{"formula": "zincblende carborundum", "case": "Mo_Si, 3C polytype, charge +1, spin 1/2, about D2d symmetry, nucleus: Mo with 4 C at 1.98 Å, part of the defect and with the most spin", "xc": "DD-PBE0 on HSE06 geometries", "remark": "transition-metal guests' couplings missed their lab check; the orbital term is left out, and may be large", "isotropic ⁹⁵Mo hyperfine coupling a [MHz]": 53.2, "anisotropic ⁹⁵Mo hyperfine constant b (A∥ = a + 2b) [MHz]": 27.0}